the gas-phase dissociation AlCl3(NCMe)⁻ → AlCl2(NCMe)⁻ (as loosely held pieces) + Cl (NCMe: acetonitrile) was studied in ωB97M-V//ωB97X-D3(BJ) (remark: not checked against measurements), where its 0 K dissociation energy equals 4.52 eV.
Within ωB97M-V//ωB97X-D3(BJ), the dissociation of gaseous WO2I⁺ into WOI and O⁺ (remark: not checked against measurements) is found to have a 0 K dissociation energy of 11.52 eV.
Within ωB97M-V//ωB97X-D3(BJ), the gas-phase dissociation Rh(Me-amd)(cod)⁻ → Rh(cod)⁻ + Me-amd (Me-amd: N,N'-dimethylacetamidinato, cod: 1,5-cyclooctadiene) (remark: not checked against measurements; a ground state's spin is unsure; the ion is at best metastable) is found to have a 0 K dissociation energy of 3.48 eV.
the gas-phase dissociation Ni(CO)2(SMe2)⁺ → Ni(CO)(SMe2)⁺ + CO was studied in ωB97M-V//ωB97X-D3(BJ) (remark: not checked against measurements; far from the other functionals; the double hybrid and the other functionals disagree), where its 0 K dissociation energy equals 0.86 eV.
the gas-phase dissociation GeHMeCl⁺ → GeHCl⁺ + CH3 was studied in ωB97M-V//ωB97X-D3(BJ) (remark: not checked against measurements), where its 0 K dissociation energy equals 3.71 eV.
Within ωB97M-V//ωB97X-D3(BJ), the gas-phase dissociation CoCp(C2H4)⁺ → CoCp⁺ + C2H4 (remark: not checked against measurements) is found to have a 0 K dissociation energy of 1.71 eV.
the gas-phase dissociation InMe2(AsH3)⁺ → InMe(AsH3) + CH3⁺ was studied in ωB97M-V//ωB97X-D3(BJ) (remark: not checked against measurements), where its 0 K dissociation energy equals 5.61 eV.
Within ωB97M-V//ωB97X-D3(BJ), bond cleavage in gaseous Si(GeH3)F3⁻ yielding Si(GeH3)F2⁻ and a neutral F atom (remark: not checked against measurements) is found to have a 0 K dissociation energy of 4.68 eV.
the gas-phase dissociation InMeF⁺ → InMe⁺ + F was studied in ωB97M-V//ωB97X-D3(BJ) (remark: not checked against measurements), where its 0 K dissociation energy equals 3.89 eV.
the gas-phase dissociation SiMe3(SH)⁺ → SiMe2(SH)⁺ + CH3 was studied in ωB97M-V//ωB97X-D3(BJ) (remark: not checked against measurements), where its 0 K dissociation energy equals 1.12 eV.
Within ωB97M-V//ωB97X-D3(BJ), gas-phase fragmentation of the AsH2I⁻ anion to I⁻ and neutral AsH2 (remark: not checked against measurements) is found to have a 0 K dissociation energy of 0.34 eV.
the gas-phase dissociation Ni(CO)2(NCMe)⁺ → Ni(CO)2⁺ + MeCN (NCMe: acetonitrile) was studied in ωB97M-V//ωB97X-D3(BJ) (remark: not checked against measurements; far from the other functionals; the double hybrid and the other functionals disagree), where its 0 K dissociation energy equals 1.94 eV.
Within ωB97M-V//ωB97X-D3(BJ), the gas-phase dissociation ZnCl2(NCMe)⁻ (in loosely held pieces) → ZnCl2⁻ + MeCN (NCMe: acetonitrile) (remark: not checked against measurements) is found to have a 0 K dissociation energy of 0.51 eV.
the gas-phase dissociation RuCp(SiH3)(CO)2⁻ → RuCp(CO)2 + SiH3⁻ was studied in ωB97M-V//ωB97X-D3(BJ) (remark: not checked against measurements), where its 0 K dissociation energy equals 1.94 eV.
Within ωB97M-V//ωB97X-D3(BJ), the gas-phase dissociation SiCl2(OSiMe3)⁻ → SiCl2⁻ + OSiMe3 (remark: not checked against measurements) is found to have a 0 K dissociation energy of 5.31 eV.
Within ωB97M-V//ωB97X-D3(BJ), bond cleavage in the gas-phase Zn(NCO) anion yielding neutral Zn and the NCO anion (remark: not checked against measurements) is found to have a 0 K dissociation energy of 0.66 eV.